hexagonal WO3 in P6/mmm, at 15 GPa by PBEsol -> relative change in volume ΔV/V<sub>0</sub> -6.996 %
CdHgSSe in R3m, at 1 GPa by PBEsol -> relative change in volume ΔV/V<sub>0</sub> -1.686 %
InSbSe<sub>3</sub> in R3m, at 8 GPa by PBEsol -> relative change in volume ΔV/V<sub>0</sub> -9.815 %
ScCuS<sub>2</sub> in P3m1, at 1.5 GPa by PBE -> relative change in volume ΔV/V<sub>0</sub> -1.689 %
CuInO2 in P4mm, at 6 GPa by PBE -> relative change in volume ΔV/V<sub>0</sub> -10.48 %
Ta<sub>5</sub>NbC<sub>6</sub> in P-6, at 3 GPa by PBE -> relative change in volume ΔV/V<sub>0</sub> -1.198 %
Pb<sub>2</sub>ZnS<sub>2</sub>Te in I4mm, at 4.5 GPa by PBE -> relative change in volume ΔV/V<sub>0</sub> -9.204 %
IrPt<sub>2</sub>NiSi<sub>2</sub> in R-3m, at 8 GPa by LDA -> relative change in volume ΔV/V<sub>0</sub> -3.849 %
TaMoN<sub>2</sub> in P-6m2, at 2 GPa by PBE -> relative change in volume ΔV/V<sub>0</sub> -0.592 %
NiAs-type PtBi in P6<sub>3</sub>/mmc, at 1.5 GPa by PBEsol -> relative change in volume ΔV/V<sub>0</sub> -1.177 %
ordered Sc<sub>0.2</sub>Ga<sub>0.4</sub>Al<sub>0.4</sub>N in R3m, at 5 GPa by PBEsol -> relative change in volume ΔV/V<sub>0</sub> -2.593 %
Nb4TiCN4 in R3m, at 7.5 GPa by r²SCAN -> relative change in volume ΔV/V<sub>0</sub> -2.297 %
Al<sub>8</sub>NAs<sub>4</sub>Sb<sub>3</sub> in P3m1, at 0.5 GPa by PBEsol -> relative change in volume ΔV/V<sub>0</sub> -0.741 %
ordered RbCl<sub>0.8</sub>I<sub>0.2</sub> in P4/mmm, at 1 GPa by PBE -> relative change in volume ΔV/V<sub>0</sub> -7.131 %
ZrTiO4 in P-4m2, at 2.5 GPa by PBEsol -> relative change in volume ΔV/V<sub>0</sub> -1.352 %
ordered Zr<sub>0.75</sub>Ti<sub>0.25</sub>O<sub>2</sub> in P-4m2, at 7.5 GPa by PBEsol -> relative change in volume ΔV/V<sub>0</sub> -3.627 %
RhNiAl<sub>2</sub> in P4/mmm, at 1.5 GPa by PBE -> relative change in volume ΔV/V<sub>0</sub> -0.836 %
Sr2NbTiO6 in P4/mmm, at 6 GPa by PBEsol -> relative change in volume ΔV/V<sub>0</sub> -2.990 %
PbZnSTe in P4/mmm, at 1.5 GPa by r²SCAN -> relative change in volume ΔV/V<sub>0</sub> -2.576 %
TiWGe in P-62m, at 12 GPa by r²SCAN -> relative change in volume ΔV/V<sub>0</sub> -5.351 %
InTaSe4 in P-6m2, at 1 GPa by r2SCAN+D3(BJ) -> relative change in volume ΔV/V<sub>0</sub> -2.819 %
TaSbO<sub>5</sub> in I4mm, at 5 GPa by PBEsol -> relative change in volume ΔV/V<sub>0</sub> -3.896 %
ordered NiAs<sub>0.5</sub>Sb<sub>0.5</sub> in P-6m2, at 4 GPa by PBEsol -> relative change in volume ΔV/V<sub>0</sub> -2.631 %
Mo<sub>4</sub>CoNi in R-3m, at 3 GPa by PBE -> relative change in volume ΔV/V<sub>0</sub> -1.725 %